* amorphous InGaZnO4 of low density (5.53 g/cm³), O atom (bonded to 2 In and 1 Ga at 1.80 to 2.15 Å), defect-free, quenched sample 2: r2SCAN with semicore states (remark: such values missed their lab check; a learned potential made the glass) quadrupole coupling C_Q of ¹⁷O 5.96 MHz